DFT results

Crystal, System, Theory, Remark, Result
compacted amorphous SiO₂, "one CO molecule, passing through a ring of 9 Si and 9 O at one periodic cell's bottleneck, centred 2.03 Å from the nearest atom of the undisturbed structure, closest contact 2.32 Å between C of the gas and O of the glass", transition-state theory on r2SCAN+rVV10, not checked against measurements; the glass is a bond-switching model; uncertain by an order of magnitude or more; a real film may be far more permeable, decimal logarithm of the permeability P (mol m⁻¹ s⁻¹ Pa⁻¹) of that simulation cell in the dilute-gas limit at 25 °C -35.9; decimal logarithm of the permeability P (mol m⁻¹ s⁻¹ Pa⁻¹) of that simulation cell in the dilute-gas limit at 200 °C -28.4; decimal logarithm of the permeability P (mol m⁻¹ s⁻¹ Pa⁻¹) of that simulation cell in the dilute-gas limit at 400 °C -24.6; decimal logarithm of the permeability P (mol m⁻¹ s⁻¹ Pa⁻¹) of that simulation cell in the dilute-gas limit at 900 °C -20.6
a-SiCN:H with 21 at.% H (modeled as Si₄₆N₃₂C₂₆H₂₈), "one Ar atom, at the bottleneck of one simulation cell, in a ring of 6 Si, 3 C and 3 N atoms, centered 1.29 Å from the nearest atom of the unperturbed glass, shortest contact Ar–H 1.98 Å", transition-state theory on r2SCAN+rVV10, not checked against measurements; the glass is a bond-switching model; uncertain by an order of magnitude or more; a real film may be far more permeable, decimal logarithm of the permeability P (mol m⁻¹ s⁻¹ Pa⁻¹) of that simulation cell in the dilute-gas limit at 25 °C -96.2; decimal logarithm of the permeability P (mol m⁻¹ s⁻¹ Pa⁻¹) of that simulation cell in the dilute-gas limit at 200 °C -65.9; decimal logarithm of the permeability P (mol m⁻¹ s⁻¹ Pa⁻¹) of that simulation cell in the dilute-gas limit at 400 °C -50.6